DFT results

rhombohedral GaSiS (R-3m) by ωB97X -> calculated electronic band gap 6.34 eV